Calculated properties

formula; space group; system; method; remark; result
cubic perovskite SrNbO3; -; -1.5% uniaxial strain along [110]; DFT (PBE); -; "E_strain 1.645 meV atom⁻¹; σ (uniaxial, tension positive) -2.678 GPa"
Sn5S3Se7; P3m1; -3% biaxial strain in the (0001) plane; DFT-LDA; -; "E_strain 18.77 meV atom⁻¹; ⟨σ_∥⟩ (tension positive) -4.459 GPa"
Cd3HgTe4; P-43m; +2% biaxial strain in the (001) plane, other dimensions held; DFT-LDA; -; "E_strain 7.692 meV atom⁻¹; ⟨σ_∥⟩ (tension positive) 1.818 GPa"
Fe3Co8Pd; P2/m; -2% biaxial strain in the (010) plane; EAM (force field); -; "E_strain 3.343 meV atom⁻¹; ⟨σ_∥⟩ (tension positive) -2.510 GPa"
SnSi4Ge5; I-4m2; +3% biaxial strain in the (001) plane; GFN1-xTB (tight binding); -; "E_strain 13.02 meV atom⁻¹; ⟨σ_∥⟩ (tension positive) 2.807 GPa"
Cs2S3; Cmc21; +2% biaxial strain in the (010) plane, other dimensions held; DFT (PBEsol); -; "E_strain 1.295 meV atom⁻¹; ⟨σ_∥⟩ (tension positive) 0.499 GPa"
ZrTiO4; Pc; -2.4% biaxial strain in the (010) plane; CHGNet 0.3.0 (machine-learned potential); -; "E_strain 9.343 meV atom⁻¹; ⟨σ_∥⟩ (tension positive) -5.632 GPa"
MgCoO2; Pmn21; +2% biaxial strain in the (010) plane; rigid-ion Morse (force field); -; "E_strain 3.592 meV atom⁻¹; ⟨σ_∥⟩ (tension positive) 2.438 GPa"
Si2N2O; Cmc21; +1% uniaxial strain along [100]; PET-OMat-S (machine-learned potential); -; "E_strain 1.053 meV atom⁻¹; σ (uniaxial, tension positive) 2.773 GPa"
Hf2NbTiO8; P-42m; -1.5% biaxial strain in the (001) plane; DFT (PBEsol); doubtful: the cells may be in different spin or electronic states, so their differences needn't come from the stated change; "E_strain 6.879 meV atom⁻¹; ⟨σ_∥⟩ (tension positive) -7.205 GPa"
wurtzite CdSe; P63mc; +1.6% biaxial strain in the (11-20) plane, other dimensions held; DFT (PBEsol); -; "E_strain 4.313 meV atom⁻¹; ⟨σ_∥⟩ (tension positive) 1.735 GPa"
Pb2TiSnO6; Pmm2; +1.5% biaxial strain in the (001) plane, other dimensions held; SevenNet-l3i5 (machine-learned potential); -; "E_strain 5.560 meV atom⁻¹; ⟨σ_∥⟩ (tension positive) 4.135 GPa"
Ga3Al3P5As; P3m1; -0.5% biaxial strain in the (0001) plane; GFN1-xTB (tight binding); -; "E_strain 0.483 meV atom⁻¹; ⟨σ_∥⟩ (tension positive) -0.744 GPa"
TiVSnS6; -; nanosheet, +1% biaxial strain in its plane; PET-OMat-S (machine-learned potential); -; "E_strain 1.673 meV atom⁻¹; mean normal membrane stress (tension positive) 0.740 N/m"
GeSi2O6; C2; -3% uniaxial strain along [100], other dimensions held; PET-MAD-S 1.6 (machine-learned potential); -; "E_strain 2.741 meV atom⁻¹; σ (uniaxial, tension positive) -2.276 GPa"
PbSn4Se5; I4/mmm; -2.4% uniaxial strain along [100]; DFT (PBE); -; "E_strain 2.688 meV atom⁻¹; σ (uniaxial, tension positive) -1.177 GPa"
Fe2CoPd; P4/mmm; -3.6% uniaxial strain along [001]; SevenNet-l3i5 (machine-learned potential); doubtful: it relaxed to a cell whose proportions differ from the given one's by over 8%; "E_strain 3.549 meV atom⁻¹; σ (uniaxial, tension positive) -1.899 GPa"
InGaN2; P-4m2; +0.5% biaxial strain in the (001) plane; PET-OMAD-S (machine-learned potential); -; "E_strain 0.387 meV atom⁻¹; ⟨σ_∥⟩ (tension positive) 0.922 GPa"
low cristobalite (SiO2); -; -0.5% uniaxial strain along [001]; DFT (PBE); -; "E_strain 0.153 meV atom⁻¹; σ (uniaxial, tension positive) -0.228 GPa"
Ba2TiSnO6; P4/mmm; -1.2% biaxial strain in the (001) plane; rigid-ion Morse (force field); -; "E_strain 3.200 meV atom⁻¹; ⟨σ_∥⟩ (tension positive) -3.244 GPa"
beta-GaS; -; +4.5% biaxial strain in the (0001) plane; PBE+D3(BJ); -; "E_strain 31.88 meV atom⁻¹; ⟨σ_∥⟩ (tension positive) 5.032 GPa"
brownmillerite Ba2In2O5; -; +1.5% uniaxial strain along [001], other dimensions held; MACE-MPA-0+D3(BJ) (machine-learned potential); -; "E_strain 1.759 meV atom⁻¹; σ (uniaxial, tension positive) 2.123 GPa"
h-MgO; P63/mmc; +0.75% uniaxial strain along [0001]; DFT-LDA; -; "E_strain 0.457 meV atom⁻¹; σ (uniaxial, tension positive) 1.798 GPa"
InGa7Se4S4; Cm; -2% uniaxial strain along [010]; PBE+D3(BJ); -; "E_strain 2.826 meV atom⁻¹; σ (uniaxial, tension positive) -1.867 GPa"
CdHgSTe; P3m1; -1.2% uniaxial strain along [0001]; Stillinger-Weber (force field); -; "E_strain 0.892 meV atom⁻¹; σ (uniaxial, tension positive) -0.818 GPa"
Zn3SSeTe; Cm; -0.8% uniaxial strain along [010]; DFT (PBE); -; "E_strain 0.444 meV atom⁻¹; σ (uniaxial, tension positive) -0.604 GPa"
SiGe; Pmma; -2.4% uniaxial strain along [001], other dimensions held; DFT (PBEsol); -; "E_strain 5.377 meV atom⁻¹; σ (uniaxial, tension positive) -3.327 GPa"
tetragonal SrZrO3; -; -3% uniaxial strain along [110], other dimensions held; MACE-MPA-0 (machine-learned potential); -; "E_strain 10.88 meV atom⁻¹; σ (uniaxial, tension positive) -8.283 GPa"
cubic ZnS; -; +1.5% biaxial strain in the (001) plane; DFT (PBE); -; "E_strain 2.456 meV atom⁻¹; ⟨σ_∥⟩ (tension positive) 1.274 GPa"
Ta3VO10; Amm2; +3% shear strain between [001] and [100]; DFT (PBEsol); -; "E_strain -0.581 meV atom⁻¹; shear component of the stress tensor -0.149 GPa"
Hf2NbVN4; C2/m; -1.6% uniaxial strain along [010]; SevenNet-l3i5 (machine-learned potential); -; "E_strain 2.139 meV atom⁻¹; σ (uniaxial, tension positive) -3.943 GPa"
CdHgBr4; P-4m2; +1.5% biaxial strain in the (001) plane, other dimensions held; DFT-LDA; -; "E_strain 1.689 meV atom⁻¹; ⟨σ_∥⟩ (tension positive) 0.673 GPa"